{"compound": "TaW", "space_group": "R3", "method": "DFT (PBEsol)", "density of states within about 0.4 eV of the Fermi level [states/eV per atom]": 0.901, "energy of mixing from Ta and W in the Pm-3n structure [meV/atom]": -9.933}
{"compound": "beta-AlNi", "system": "Ru(Ni), sublattice concentration 1/16", "method": "v2-sregTM", "density of states within about 0.4 eV of the Fermi level [states/eV per atom]": 0.460}
{"compound": "AlGa2Hf2", "space_group": "Fdd2", "method": "hybrid DFT (HSE06)", "density of states within about 0.4 eV of the Fermi level [states/eV per atom]": 0.386}
{"compound": "Ta6Y3ON11", "space_group": "Cm", "system": "mid pair", "method": "hybrid DFT (HSE06)", "density of states within about 0.4 eV of the Fermi level [states/eV per atom]": 0.148}
{"compound": "Co3IrZr2", "space_group": "R-3m", "system": "V(Ir)^×, supercell of 24 atoms", "method": "DFT (r2SCAN)", "density of states within about 0.4 eV of the Fermi level [states/eV per atom]": 0.987, "spin polarisation near the Fermi level [%]": -21.11, "net spin moment of the cell [μB]": 13.7, "largest spin moment on one atom [μB]": 1.593}
{"compound": "AgSeO3", "system": "V(Se)^× in a sheet, supercell of 20 atoms", "method": "DFT (PBEsol)", "density of states within about 0.4 eV of the Fermi level [states/eV per atom]": 0.463}
{"compound": "PtSn3S5Te3", "space_group": "Cm", "method": "HSE12", "density of states within about 0.4 eV of the Fermi level [states/eV per atom]": 0.074}
{"compound": "NbTi2ZrN4", "space_group": "P4mm", "system": "Hf(Ti) (site 1 of 2), sublattice concentration 1/8", "method": "DFT (r2SCAN)", "density of states within about 0.4 eV of the Fermi level [states/eV per atom]": 0.423}
{"compound": "Cu5Pd", "space_group": "Cmmm", "system": "Zn(Pd), x_Zn = 25%", "method": "DFT (r2SCAN)", "density of states within about 0.4 eV of the Fermi level [states/eV per atom]": 0.285}
{"compound": "Al3NiPtRh", "space_group": "P4mm", "system": "N(i)^×, supercell of 24 atoms", "method": "HSE12s", "density of states within about 0.4 eV of the Fermi level [states/eV per atom]": 0.249}
{"compound": "CuLaMg", "space_group": "P-62m", "system": "V(Cu)^× (9-fold site), supercell of 27 atoms", "method": "r2SCAN+SOC", "density of states within about 0.4 eV of the Fermi level [states/eV per atom]": 0.848}
{"compound": "NiIrY2", "space_group": "Fm-3m", "system": "V(Ni)^×, supercell of 32 atoms", "method": "DFT (PBEsol)", "density of states within about 0.4 eV of the Fermi level [states/eV per atom]": 0.530}